DFT results

Formula, Space group, Case, Theory, Remark, Result, expt.
CrMn7Si2B3, Pmmn, -, r2SCAN meta-GGA, -, net moment 0.8 μB/atom, -
GeSe, R-3m, -, r2SCAN+D4, -, shear modulus 21 GPa; Young's modulus 51 GPa, -
La3GaC, Pnma, -, DFT (PBEsol), -, shear modulus 24 GPa; Young's modulus 64 GPa, -
(0 1 0) GdGa surface, Cmcm, -, r2SCAN meta-GGA, -, surface energy 0.8 J/m2, -
LuY2AlO6, P21/c, -, "r2SCAN+U ΔSCF, scaled to measurement", -, estimated energy of Ce³⁺'s lowest 4f-5d absorption 3.66 eV, -
Ni16GaSi31H, R3m, without spin polarization, r2SCAN meta-GGA, -, density 4.99 g/cm³; cohesive energy 4.89 eV/atom; states at Fermi level 0.233 per eV per atom, -
(1 2 2) Ca2Zr3O8 surface, P-1, -, r2SCAN meta-GGA, -, surface energy 1.0 J/m2, -
Ag2MnTeO6, P-31c, -, HSE06+D3, the magnetic order is undecided, largest atomic moment 2.59 μB; magnetisation 0.00 T; lead of parallel spins over the best other order -1 meV per magnetic atom, -
CsLaThTiO6, P4/nmm, -, r2SCAN meta-GGA, -, net moment 0.0 μB/atom, -
Hf2CuZnGe2, Pmc21, -, r2SCAN meta-GGA, -, bulk modulus 139 GPa, -
NiSbAsO4, Pbam, -, r2SCAN+U, -, largest atomic moment 1.70 μB; magnetisation 0.00 T; lead of parallel spins over the best other order -7 meV per magnetic atom, -
SiC, P63mc, -, HSE06 hybrid DFT, -, computed least direct gap 3.41 eV, "SiC (cubic, F-43m): smallest direct gap = 6.0 eV (300 K)"
AlSiS3, R-3, -, "the RPA on parting layers (on PBEsol's orbitals, with r2SCAN+rVV10's spacing and relaxation)", -, exfoliation energy by the RPA 15.7 meV/Å², -
(1 1 3) Ba12H5F19 surface, P-42m, -, r2SCAN meta-GGA, -, surface energy 0.3 J/m2, -
Na4P2Se6, C2/m, -, HSE06 hybrid DFT, -, computed band gap 2.8 eV, -
MnAl6, Cmcm, -, r2SCAN meta-GGA, -, bulk modulus 91 GPa, -
CsCoZr3SiS3, R-3m, -, r2SCAN meta-GGA, -, density 5.32 g/cm³; energy above competing phases 108 meV/atom; cohesive energy 5.37 eV/atom; states at Fermi level 0.32 per eV per atom, -
(0 0 1) PbLa2Bi9O2Se7 surface, Cm, -, r2SCAN meta-GGA, -, adsorption energy of whole H2O in r2SCAN -0.84 eV, -
Ba2CuO3, Immm, -, r2SCAN+rVV10, -, bulk modulus 96 GPa, -
Sr2CoScPO3, P4/nmm, point defect Va_{O}^0, r2SCAN meta-GGA, -, change of the net moment by a vacancy 1.26 μB, -
Sc6Ge7Br14Cl18, P1, -, r2SCAN+rVV10, -, energy of formation -1.6 eV/atom, -
(0001) WAlCN surface, P63mc, -, r2SCAN meta-GGA, may be polar, surface energy 2.9 J/m2, -
UV2O8, Pnma, -, r2SCAN meta-GGA, -, shear modulus 17 GPa; Young's modulus 42 GPa, -
Rb2BaAu4, R-3m, -, r2SCAN meta-GGA, -, computed band gap 0.0 eV, -